First-principles data

## TiHI3 on Al-terminated Al3Ti(110)
rev-vdW-DF2 results
shortest adsorbate-surface Ti-Ti bond length: 2.75 Å
d_min(Ti–Al), adsorbate Ti to surface Al: 2.81 Å
d_min(H–Al), adsorbate H to surface Al: 1.73 Å
d_min(I–Al), adsorbate I to surface Al: 2.73 Å
d(Ti–H) in the adsorbate: 1.84 Å
d_max(Ti-I) within the adsorbate: 2.87 Å

## TiI4 adsorbed on bare C54-TiSi2(001), coverage 0.64 per nm², intact
r2SCAN+rVV10 results
remark: partly dissociated, with a bond stretched by over 18%; the thin slab distorts; the surface is metastable, as it has a lower form
shortest Ti(ads)–Ti(surf) bond: 3.15 Å
d_min(I_ads-Ti_surf): 2.80 Å
d_min(Ti_ads-Si_surf): 2.49 Å
maximum change in I–Ti bond length upon adsorption: 0.521 Å